compound, symmetry, system, method, remark, result, experimental value
BiSb3Se4Te2, -, "neutral bismuth antisite on the selenium site (BiSe) (site 2 of 4) in a sheet, vs. pure elements, 20 atoms/cell", DFT (PBEsol), -, defect formation energy 1.02 eV, -
carbon, Fd-3m, "substitutional nitrogen (NC), 1-in-54 replacement", DFT (PBE), -, cell length a 3.575 Å; average distance from the dopant site to its 4 nearest neighbors 1.603 Å; volume change per atom 0.369 %, -
Ni3Al4, C2/m, -, DFT (PBEsol), -, enthalpy of formation -0.41 eV/atom, -
Mn2Pd3Ni3, P-4m2, "titanium substituting for manganese (TiMn) (next to 4 Ni and 8 Pd), 1-in-8 replacement", DFT (PBE), -, cell length a 3.749 Å; c-axis length 7.582 Å; average distance from the dopant site to its 12 nearest neighbors 2.692 Å; volume change per atom 0.055 %, -
GeSb2Se4, -, "neutral selenium antisite on the germanium site (SeGe) in a sheet, vs. pure elements, 28 atoms/cell", rev-vdW-DF2, -, defect formation energy 1.08 eV, -
(10-10) ZrV2N3 surface, P-3m1, 5.2-Å-thick slab, DFT (PBEsol), -, average nearest-neighbor distance 1.901 Å; film thickness (nucleus to nucleus) 4.170 Å; closest atom–atom distance 1.847 Å, -
SnSi5C4Ge2, P1, "neutral interstitial silicon (Si_i), 24-atom host supercell", DFT (PBEsol), -, average DOS within approximately ±0.4 eV of the Fermi level 0.170 states/eV per atom, -
TiCrN2, P4/mmm, "neutral interstitial nitrogen (N_i), vs. pure elements, 32 atoms/cell", DFT (PBE), -, defect formation energy 3.90 eV, -
hafnium metal, -, "(10-10) slab, film thickness ~11 Å", DFT (PBEsol), -, cell length a 3.157 Å; b lattice parameter 4.989 Å; average nearest-neighbor distance 3.052 Å; separation of the outermost nuclei along the surface normal 8.906 Å, -
TiVSi4, Amm2, "(010) surface, 3.5 Å film", AM05, -, average DOS within approximately ±0.2 eV of the Fermi level 1.244 states/eV per atom, -
HfNbS4, P-3m1, "neutral S vacancy (next to 3 Hf), 24-atom cell", r²SCAN+D3(BJ), -, average DOS within approximately ±0.4 eV of the Fermi level 0.495 states/eV per atom, -
rock-salt zirconium(III) nitride, Fm-3m, "neutral hydrogen in an interstitial position (H_i), 54-atom host supercell", DFT (PBE), -, largest displacement magnitude among host-lattice atoms 0.132 Å, -
LiAlPI, R3m, -, DFT (LDA), -, average v_F 2.842 10⁵ m/s, -
(111) copper surface, -, 16.5-Å-thick slab, PBE+D3, doubtful: it includes the strain energy of another functional's geometry, surface energy γ 2.15 J m-2, "Cu (Fm-3m): mean surface energy 1.7 J/m² (approximate, solid-vapour)"
titanium monosilicide, Cmmm, -, DFT (PBE), -, average DOS within approximately ±0.2 eV of the Fermi level 0.539 states/eV per atom; average v_F 4.426 10⁵ m/s, -
CoAg, P-6m2, "(11-20) surface, 9.3 Å film", DFT (PBEsol), -, work function Φ 4.32 eV, -
CaCd3, Pm-3m, "(111) surface, 13.2 Å film", DFT (PBEsol), -, work function Φ 3.41 eV, -
Li5AlO4, Pmmn, "(010) surface, 12.8 Å film", TPSS, -, VBM depth below vacuum 4.77 eV, -
BiSb3Te6, Cm, "neutral bismuth antisite on the tellurium site (BiTe) (site 2 of 6), 30-atom host supercell", PBE+D3(BJ), -, average outward breathing displacement of the defect's nearest neighbours -0.040 Å; largest displacement magnitude among host-lattice atoms 0.078 Å, -
TaWMo4P6, Pmm2, "neutral hydrogen in an interstitial position (H_i), 24-atom host supercell", DFT (PBEsol), -, largest displacement magnitude among host-lattice atoms 0.029 Å, -
NbVO5, Cm, -, RPBE, -, theoretical E_g (direct) 2.014 eV, -
Y2Hf2Zr3Ti, Fmm2, -, DFT (PBE), -, crystallographic density D_x 7.331 g/cm3; average nearest-neighbor distance 3.118 Å; cell length a 6.543 Å; b lattice parameter 10.29 Å; c-axis length 11.53 Å; average distance between Zr and its 12 nearest neighbours 3.258 Å, -
Li3Ga2AlO6, C2/m, "(010) surface, 4.3 Å film", MACE-MPA-0+D3(BJ) (machine-learned potential), -, surface energy γ 2.07 J m-2, -
PdNiGe2, Pmn21, -, DFT (PBE), -, average DOS within approximately ±0.2 eV of the Fermi level 0.271 states/eV per atom, -